First-principles data

Formula, Space group, Functional, Calculated bandgap [eV]
O6SbYZr, "P312, No. 149", M06-SX, 5.47